First-principles data

We ran HSE06 + Boltzmann transport with a constant relaxation time on Rb2LaNb2O7 [Cmcm] (r2SCAN-relaxed structure, c < b < a) (remark: the same calculation in r2SCAN missed its lab check on Hall coefficients for a constant mean free path; the mean Hall coefficient's sign depends on the scattering that is assumed; may not be converged; so anisotropic that a polycrystal's value can lie far from the mean; numerically unsure, as it hardly conducts in one direction) and found that its low-field Hall coefficient R0 for H ∥ a at T = 295 K is -11.3 ×10⁻¹⁰ m³/C, its ordinary RH at 295 K (H ∥ b, low-field limit, negative if electron-like) is 5.88 ×10⁻¹⁰ m³/C, its ordinary part of the weak-field Hall coefficient at 295 K for H//c (RH < 0 if electron-like) is 3.22 ×10⁻¹⁰ m³/C and its directional mean of the ordinary Hall coefficient for ωcτ ≪ 1 at 295 K (RH < 0 for electrons) is -0.727 ×10⁻¹⁰ m³/C.

When AlB2-type yttrium disilicide (r2SCAN-relaxed structure) is calculated with LAK + Boltzmann transport with a constant relaxation time (remark: the same calculation in r2SCAN missed its lab check on Hall coefficients for a constant mean free path; the lattice has imaginary phonons at 295 K in one or more functionals; the mean Hall coefficient's sign depends on the scattering that is assumed), the low-field Hall coefficient R0 for H ∥ a at T = 295 K is -0.544 ×10⁻¹⁰ m³/C, the ordinary part of the weak-field Hall coefficient at 295 K for H//c (RH < 0 if electron-like) is 0.771 ×10⁻¹⁰ m³/C and the directional mean of the ordinary Hall coefficient for ωcτ ≪ 1 at 295 K (RH < 0 for electrons) is -0.106 ×10⁻¹⁰ m³/C.

We ran HSE06 + Boltzmann transport with a constant relaxation time on YNiSi [Pnma] (after r2SCAN structural relaxation, unit cell with b < a < c) (remark: the same calculation in r2SCAN missed its lab check on Hall coefficients for a constant mean free path; so anisotropic that a polycrystal's value can lie far from the mean) and found that its low-field Hall coefficient R0 for H ∥ a at T = 295 K is 5.71 ×10⁻¹⁰ m³/C, its ordinary RH at 295 K (H ∥ b, low-field limit, negative if electron-like) is -0.969 ×10⁻¹⁰ m³/C, its ordinary part of the weak-field Hall coefficient at 295 K for H//c (RH < 0 if electron-like) is 3.33 ×10⁻¹⁰ m³/C and its directional mean of the ordinary Hall coefficient for ωcτ ≪ 1 at 295 K (RH < 0 for electrons) is 2.69 ×10⁻¹⁰ m³/C.

When YPd2Ge [Pnma] (r2SCAN structure, axes c < b < a) is calculated with r²SCAN + Boltzmann transport with a constant relaxation time (remark: this method missed its lab check on Hall coefficients for a constant mean free path; so anisotropic that a polycrystal's value can lie far from the mean), the low-field Hall coefficient R0 for H ∥ a at T = 295 K is -12.4 ×10⁻¹⁰ m³/C, the ordinary RH at 295 K (H ∥ b, low-field limit, negative if electron-like) is 3.01 ×10⁻¹⁰ m³/C, the ordinary part of the weak-field Hall coefficient at 295 K for H//c (RH < 0 if electron-like) is -9.48 ×10⁻¹⁰ m³/C and the directional mean of the ordinary Hall coefficient for ωcτ ≪ 1 at 295 K (RH < 0 for electrons) is -6.29 ×10⁻¹⁰ m³/C.

We ran PBEsol + Boltzmann transport with a constant relaxation time on zirconium(I) chloride [R-3m] (r2SCAN-relaxed structure) (remark: the same calculation in r2SCAN missed its lab check on Hall coefficients for a constant mean free path; without dispersion, so weakly bound layers or chains may lie too far apart; the lattice has imaginary phonons at 295 K in one or more functionals; the mean Hall coefficient's sign depends on the scattering that is assumed; so anisotropic that a polycrystal's value can lie far from the mean; numerically unsure, as it hardly conducts in one direction) and found that its low-field Hall coefficient R0 for H ∥ a at T = 295 K is -53.1 ×10⁻¹⁰ m³/C, its ordinary part of the weak-field Hall coefficient at 295 K for H//c (RH < 0 if electron-like) is 27.0 ×10⁻¹⁰ m³/C and its directional mean of the ordinary Hall coefficient for ωcτ ≪ 1 at 295 K (RH < 0 for electrons) is -26.4 ×10⁻¹⁰ m³/C.

We ran HSE06 + Boltzmann transport with a constant mean free path on A7 elemental phosphorus (r2SCAN-relaxed structure) (remark: the same calculation in r2SCAN missed its lab check; without dispersion, so weakly bound layers or chains may lie too far apart; the mean Hall coefficient's sign depends on the scattering that is assumed) and found that its low-field Hall coefficient R0 for H ∥ a at T = 295 K is -3.93 ×10⁻¹⁰ m³/C, its ordinary part of the weak-field Hall coefficient at 295 K for H//c (RH < 0 if electron-like) is -4.02 ×10⁻¹⁰ m³/C and its directional mean of the ordinary Hall coefficient for ωcτ ≪ 1 at 295 K (RH < 0 for electrons) is -3.96 ×10⁻¹⁰ m³/C.

We ran PBEsol + Boltzmann transport with a constant mean free path on RbTe2O6 [Fd-3m] (r2SCAN-relaxed structure) (remark: the same calculation in r2SCAN missed its lab check; the mean Hall coefficient's sign depends on the scattering that is assumed) and found that its normal Hall coefficient at 295 K (low field, negative for n-type conduction) is 40.9 ×10⁻¹⁰ m³/C.

We ran LAK + Boltzmann transport with a constant mean free path on Chevrel-phase Mo3Se4 (r2SCAN-relaxed structure) (remark: the same calculation in r2SCAN missed its lab check) and found that its low-field Hall coefficient R0 for H ∥ a at T = 295 K is 11.3 ×10⁻¹⁰ m³/C, its ordinary part of the weak-field Hall coefficient at 295 K for H//c (RH < 0 if electron-like) is 29.5 ×10⁻¹⁰ m³/C and its directional mean of the ordinary Hall coefficient for ωcτ ≪ 1 at 295 K (RH < 0 for electrons) is 17.4 ×10⁻¹⁰ m³/C.

When TaBe3 [R-3m] (r2SCAN-relaxed structure) is calculated with r²SCAN + Boltzmann transport with a constant mean free path (remark: this method missed its lab check; the mean Hall coefficient's sign depends on the scattering that is assumed; the bands' parts of the mean Hall coefficient nearly cancel, so unequal scattering could change even its sign), the low-field Hall coefficient R0 for H ∥ a at T = 295 K is -0.453 ×10⁻¹⁰ m³/C, the ordinary part of the weak-field Hall coefficient at 295 K for H//c (RH < 0 if electron-like) is -2.03 ×10⁻¹⁰ m³/C and the directional mean of the ordinary Hall coefficient for ωcτ ≪ 1 at 295 K (RH < 0 for electrons) is -0.978 ×10⁻¹⁰ m³/C.

When LuRu2Si2 [I4/mmm] (r2SCAN-relaxed structure) is calculated with PBEsol + Boltzmann transport with a constant relaxation time (remark: the same calculation in r2SCAN missed its lab check on Hall coefficients for a constant mean free path), the low-field Hall coefficient R0 for H ∥ a at T = 295 K is 1.93 ×10⁻¹⁰ m³/C, the ordinary part of the weak-field Hall coefficient at 295 K for H//c (RH < 0 if electron-like) is 1.49 ×10⁻¹⁰ m³/C and the directional mean of the ordinary Hall coefficient for ωcτ ≪ 1 at 295 K (RH < 0 for electrons) is 1.78 ×10⁻¹⁰ m³/C.

We ran r²SCAN+SOC + Boltzmann transport with a constant mean free path on IrPdB [Fdd2] (at the r2SCAN equilibrium geometry, lattice constants ordered c < a < b) (remark: the same calculation in r2SCAN missed its lab check) and found that its low-field Hall coefficient R0 for H ∥ a at T = 295 K is -4.72 ×10⁻¹⁰ m³/C, its ordinary RH at 295 K (H ∥ b, low-field limit, negative if electron-like) is -0.977 ×10⁻¹⁰ m³/C, its ordinary part of the weak-field Hall coefficient at 295 K for H//c (RH < 0 if electron-like) is 2.20 ×10⁻¹⁰ m³/C and its directional mean of the ordinary Hall coefficient for ωcτ ≪ 1 at 295 K (RH < 0 for electrons) is -1.16 ×10⁻¹⁰ m³/C.

We ran r²SCAN + Boltzmann transport with a constant relaxation time on BaIrIn2 [Cmcm] (crystal structure from r2SCAN, cell edges a, c, b in order of increasing length) (remark: this method missed its lab check on Hall coefficients for a constant mean free path; a component's sign depends on the scattering that is assumed; so anisotropic that a polycrystal's value can lie far from the mean) and found that its low-field Hall coefficient R0 for H ∥ a at T = 295 K is 0.963 ×10⁻¹⁰ m³/C, its ordinary RH at 295 K (H ∥ b, low-field limit, negative if electron-like) is 4.59 ×10⁻¹⁰ m³/C, its ordinary part of the weak-field Hall coefficient at 295 K for H//c (RH < 0 if electron-like) is 3.80 ×10⁻¹⁰ m³/C and its directional mean of the ordinary Hall coefficient for ωcτ ≪ 1 at 295 K (RH < 0 for electrons) is 3.12 ×10⁻¹⁰ m³/C.

We ran HSE06 + Boltzmann transport with a constant relaxation time on Hf3Al3C5 [P63/mmc] (r2SCAN-relaxed structure) (remark: the same calculation in r2SCAN missed its lab check on Hall coefficients for a constant mean free path; so anisotropic that a polycrystal's value can lie far from the mean; numerically unsure, as it hardly conducts in one direction) and found that its low-field Hall coefficient R0 for H ∥ a at T = 295 K is -6.08 ×10⁻¹⁰ m³/C, its ordinary part of the weak-field Hall coefficient at 295 K for H//c (RH < 0 if electron-like) is -5.26 ×10⁻¹⁰ m³/C and its directional mean of the ordinary Hall coefficient for ωcτ ≪ 1 at 295 K (RH < 0 for electrons) is -5.81 ×10⁻¹⁰ m³/C.

When Rh2Ga9 [Pc] (r2SCAN structure, axes b < a < c) is calculated with LAK + Boltzmann transport with a constant mean free path (remark: the same calculation in r2SCAN missed its lab check), the directional mean of the ordinary Hall coefficient for ωcτ ≪ 1 at 295 K (RH < 0 for electrons) is -1.82 ×10⁻¹⁰ m³/C.

We ran r²SCAN+SOC + Boltzmann transport with a constant relaxation time on Ca5Cu2Cd [I4/mcm] (r2SCAN structure) (remark: the same calculation in r2SCAN missed its lab check on Hall coefficients for a constant mean free path; a component's sign depends on the scattering that is assumed) and found that its low-field Hall coefficient R0 for H ∥ a at T = 295 K is -5.23 ×10⁻¹⁰ m³/C, its ordinary part of the weak-field Hall coefficient at 295 K for H//c (RH < 0 if electron-like) is -3.40 ×10⁻¹⁰ m³/C and its directional mean of the ordinary Hall coefficient for ωcτ ≪ 1 at 295 K (RH < 0 for electrons) is -4.62 ×10⁻¹⁰ m³/C.

When half-Heusler ZrNiBi (r2SCAN-relaxed structure) is calculated with PBEsol + Boltzmann transport with a constant mean free path (remark: the same calculation in r2SCAN missed its lab check), the normal Hall coefficient at 295 K (low field, negative for n-type conduction) is -1.82 ×10⁻¹⁰ m³/C.

When tungsten telluride [Pmn21] (crystal structure from r²SCAN, cell edges a, b, c in order of increasing length) is calculated with HSE06 + Boltzmann transport with a constant relaxation time (remark: the same calculation in r2SCAN missed its lab check on Hall coefficients for a constant mean free path; without dispersion, so weakly bound layers or chains may lie too far apart; its Fermi surface is small, so slight doping could change this greatly; this method found a gap on its coarse mesh, which may be false; so anisotropic that a polycrystal's value can lie far from the mean), the low-field Hall coefficient R0 for H ∥ a at T = 295 K is -215 ×10⁻¹⁰ m³/C, the ordinary RH at 295 K (H ∥ b, low-field limit, negative if electron-like) is -186 ×10⁻¹⁰ m³/C, the ordinary part of the weak-field Hall coefficient at 295 K for H//c (RH < 0 if electron-like) is -85.5 ×10⁻¹⁰ m³/C and the directional mean of the ordinary Hall coefficient for ωcτ ≪ 1 at 295 K (RH < 0 for electrons) is -162 ×10⁻¹⁰ m³/C.

When Pt2Ga [Pmma] (r2SCAN-relaxed structure, b < c < a) is calculated with r²SCAN + Boltzmann transport with a constant relaxation time (remark: this method missed its lab check on Hall coefficients for a constant mean free path), the low-field Hall coefficient R0 for H ∥ a at T = 295 K is -27.6 ×10⁻¹⁰ m³/C, the ordinary RH at 295 K (H ∥ b, low-field limit, negative if electron-like) is -30.6 ×10⁻¹⁰ m³/C, the ordinary part of the weak-field Hall coefficient at 295 K for H//c (RH < 0 if electron-like) is 3.85 ×10⁻¹⁰ m³/C and the directional mean of the ordinary Hall coefficient for ωcτ ≪ 1 at 295 K (RH < 0 for electrons) is -18.1 ×10⁻¹⁰ m³/C.

We ran r²SCAN + Boltzmann transport with a constant relaxation time on CaCuIn2 [Cmcm] (crystal structure from r2SCAN, cell edges a, c, b in order of increasing length) (remark: this method missed its lab check on Hall coefficients for a constant mean free path) and found that its low-field Hall coefficient R0 for H ∥ a at T = 295 K is -2.08 ×10⁻¹⁰ m³/C, its ordinary RH at 295 K (H ∥ b, low-field limit, negative if electron-like) is 5.13 ×10⁻¹⁰ m³/C, its ordinary part of the weak-field Hall coefficient at 295 K for H//c (RH < 0 if electron-like) is 4.37 ×10⁻¹⁰ m³/C and its directional mean of the ordinary Hall coefficient for ωcτ ≪ 1 at 295 K (RH < 0 for electrons) is 2.47 ×10⁻¹⁰ m³/C.

We ran HSE06 + Boltzmann transport with a constant mean free path on Cu2Al3 [P-3m1] (r2SCAN-relaxed structure) (remark: the same calculation in r2SCAN missed its lab check) and found that its low-field Hall coefficient R0 for H ∥ a at T = 295 K is 2.80 ×10⁻¹⁰ m³/C, its ordinary part of the weak-field Hall coefficient at 295 K for H//c (RH < 0 if electron-like) is 2.07 ×10⁻¹⁰ m³/C and its directional mean of the ordinary Hall coefficient for ωcτ ≪ 1 at 295 K (RH < 0 for electrons) is 2.55 ×10⁻¹⁰ m³/C.

We ran r²SCAN+SOC + Boltzmann transport with a constant relaxation time on BaMg2Sn2 [P4/nmm] (r2SCAN-relaxed structure) (remark: the same calculation in r2SCAN missed its lab check on Hall coefficients for a constant mean free path; a component's sign depends on the scattering that is assumed; may not be converged; so anisotropic that a polycrystal's value can lie far from the mean) and found that its low-field Hall coefficient R0 for H ∥ a at T = 295 K is 20.9 ×10⁻¹⁰ m³/C, its ordinary part of the weak-field Hall coefficient at 295 K for H//c (RH < 0 if electron-like) is -0.309 ×10⁻¹⁰ m³/C and its directional mean of the ordinary Hall coefficient for ωcτ ≪ 1 at 295 K (RH < 0 for electrons) is 13.8 ×10⁻¹⁰ m³/C.

We ran RPBE + Boltzmann transport with electron-phonon scattering on damiaoite (PtIn2) (remark: the same calculation in r2SCAN missed its lab check on Hall coefficients for a constant mean free path) and found that its normal Hall coefficient at 295 K (low field, negative for n-type conduction) is 1.71 ×10⁻¹⁰ m³/C and its 295 K carrier Hall mobility (phonon scattering only) is 24 cm² V⁻¹ s⁻¹.

We ran r²SCAN + Boltzmann transport with a constant relaxation time on PdGa5 [I4/mcm] (r2SCAN-relaxed structure) (remark: this method missed its lab check on Hall coefficients for a constant mean free path; so anisotropic that a polycrystal's value can lie far from the mean) and found that its low-field Hall coefficient R0 for H ∥ a at T = 295 K is 4.63 ×10⁻¹⁰ m³/C, its ordinary part of the weak-field Hall coefficient at 295 K for H//c (RH < 0 if electron-like) is 5.13 ×10⁻¹⁰ m³/C and its directional mean of the ordinary Hall coefficient for ωcτ ≪ 1 at 295 K (RH < 0 for electrons) is 4.80 ×10⁻¹⁰ m³/C.

We ran LAK + Boltzmann transport with a constant relaxation time on ScCd3 [P63/mmc] (r2SCAN-relaxed structure) (remark: the same calculation in r2SCAN missed its lab check on Hall coefficients for a constant mean free path; the mean Hall coefficient's sign depends on the scattering that is assumed) and found that its low-field Hall coefficient R0 for H ∥ a at T = 295 K is -0.717 ×10⁻¹⁰ m³/C, its ordinary part of the weak-field Hall coefficient at 295 K for H//c (RH < 0 if electron-like) is 0.534 ×10⁻¹⁰ m³/C and its directional mean of the ordinary Hall coefficient for ωcτ ≪ 1 at 295 K (RH < 0 for electrons) is -0.300 ×10⁻¹⁰ m³/C.

When Heusler Rh2CuSn [Fm-3m] is calculated with r²SCAN + Boltzmann transport with electron-phonon scattering (remark: this method missed its lab check on Hall coefficients for a constant mean free path), the normal Hall coefficient at 295 K (low field, negative for n-type conduction) is 3.24 ×10⁻¹⁰ m³/C and the 295 K carrier Hall mobility (phonon scattering only) is 70 cm² V⁻¹ s⁻¹.

We ran LAK + Boltzmann transport with a constant relaxation time on Hf2Si [I4/mcm] (r2SCAN structure) (remark: the same calculation in r2SCAN missed its lab check on Hall coefficients for a constant mean free path; a component's sign depends on the scattering that is assumed; so anisotropic that a polycrystal's value can lie far from the mean) and found that its low-field Hall coefficient R0 for H ∥ a at T = 295 K is 1.94 ×10⁻¹⁰ m³/C, its ordinary part of the weak-field Hall coefficient at 295 K for H//c (RH < 0 if electron-like) is 25.9 ×10⁻¹⁰ m³/C and its directional mean of the ordinary Hall coefficient for ωcτ ≪ 1 at 295 K (RH < 0 for electrons) is 9.94 ×10⁻¹⁰ m³/C.

When PdAl2 [Fm-3m] (r2SCAN-relaxed structure) is calculated with r²SCAN+SOC + Boltzmann transport with a constant mean free path (remark: the same calculation in r2SCAN missed its lab check), the normal Hall coefficient at 295 K (low field, negative for n-type conduction) is 0.539 ×10⁻¹⁰ m³/C.

We ran r²SCAN + Boltzmann transport with a constant relaxation time on rock-salt yttrium monotelluride (r2SCAN-relaxed structure) (remark: this method missed its lab check on Hall coefficients for a constant mean free path; without dispersion, so weakly bound layers or chains may lie too far apart; the lattice has imaginary phonons at 295 K in one or more functionals) and found that its normal Hall coefficient at 295 K (low field, negative for n-type conduction) is -2.85 ×10⁻¹⁰ m³/C.

When Zr2Si [I4/mcm] (r2SCAN structure) is calculated with HSE06 + Boltzmann transport with a constant mean free path (remark: the same calculation in r2SCAN missed its lab check; a component's sign depends on the scattering that is assumed; so anisotropic that a polycrystal's value can lie far from the mean), the low-field Hall coefficient R0 for H ∥ a at T = 295 K is -0.408 ×10⁻¹⁰ m³/C, the ordinary part of the weak-field Hall coefficient at 295 K for H//c (RH < 0 if electron-like) is 10.9 ×10⁻¹⁰ m³/C and the directional mean of the ordinary Hall coefficient for ωcτ ≪ 1 at 295 K (RH < 0 for electrons) is 3.36 ×10⁻¹⁰ m³/C.

We ran HSE06 + Boltzmann transport with a constant mean free path on La5Cu4P4O4Cl2 [I4/mmm] (r2SCAN-relaxed structure) (remark: the same calculation in r2SCAN missed its lab check; a component's sign depends on the scattering that is assumed; may not be converged; so anisotropic that a polycrystal's value can lie far from the mean; numerically unsure, as it hardly conducts in one direction) and found that its low-field Hall coefficient R0 for H ∥ a at T = 295 K is 149 ×10⁻¹⁰ m³/C, its ordinary part of the weak-field Hall coefficient at 295 K for H//c (RH < 0 if electron-like) is 6.80 ×10⁻¹⁰ m³/C and its directional mean of the ordinary Hall coefficient for ωcτ ≪ 1 at 295 K (RH < 0 for electrons) is 102 ×10⁻¹⁰ m³/C.

We ran r²SCAN + Boltzmann transport with a constant mean free path on LiNi2Sn [Fm-3m] (r2SCAN structure) (remark: this method missed its lab check; the lattice has imaginary phonons at 295 K in one or more functionals; the bands' parts of the mean Hall coefficient nearly cancel, so unequal scattering could change even its sign) and found that its normal Hall coefficient at 295 K (low field, negative for n-type conduction) is 0.100 ×10⁻¹⁰ m³/C.

When Ta6Ga5 [P63/mmc] (r2SCAN-relaxed structure) is calculated with r²SCAN+SOC + Boltzmann transport with a constant relaxation time (remark: the same calculation in r2SCAN missed its lab check on Hall coefficients for a constant mean free path), the low-field Hall coefficient R0 for H ∥ a at T = 295 K is 8.68 ×10⁻¹⁰ m³/C, the ordinary part of the weak-field Hall coefficient at 295 K for H//c (RH < 0 if electron-like) is 5.20 ×10⁻¹⁰ m³/C and the directional mean of the ordinary Hall coefficient for ωcτ ≪ 1 at 295 K (RH < 0 for electrons) is 7.52 ×10⁻¹⁰ m³/C.